We ran DFT (r2SCAN) on LaRuIrSi2 (space group I-4m2) and found that its electrons per atom (filled shells, Ir 5d) is 8.0, its band centre from the Fermi level (filled shells, Ir 5d) is -3.52 eV, its electrons per atom (filled shells, Si 3p) is 2.7 and its band centre from the Fermi level (filled shells, Si 3p) is -3.83 eV.